DFT results

When the Σ9 (221)[1-10] symmetric tilt grain boundary in fluorite CoSi2 with B at the Si site (boundary loaded with 0.79 solute atoms per nm²) is calculated with r2SCAN, the shortest B-Co distance is 1.95 Å, the shortest B-Si distance is 2.09 Å, the Bader charge of the B solute is -0.65 e and the expansion normal to the boundary, relative to the clean one is -0.03 Å.